C₄H₆Cl₄N₂Te in P1̄ was studied in r2SCAN+rVV10, where its bulk modulus K equals 11 GPa.